First-principles data

Ti$_{5}$Si$_{3}$ (I4/mcm), neutral C$_{i}$, calculated in a cell of 32 atoms by HSE03 -> density of states within about 0.4 eV of the Fermi energy 0.749 states/eV per atom
MgSc$_{4}$Cu$_{5}$ (P4/mmm), neutral v$_{Sc}$ (site 1 of 2), calculated in a cell of 40 atoms by SCAN+rVV10 -> density of states within about 0.4 eV of the Fermi energy 0.642 states/eV per atom